Within DFT (LDA), ScInGa3AlN6 (space group Cm) (remark: doubtful) is found to have a hole mass (harmonic mean over directions) of 1.264 m_e.
Within PBE0, Hf substituting for Sc (site 1 of 2) in ordered ScTa0.5Nb0.5O4 (space group P2) (1 in 4) is found to have a theoretical gap between filled and empty levels of 0.000 eV, a net spin moment of the cell of 1 μB and a largest spin moment on one atom of 0.369 μB.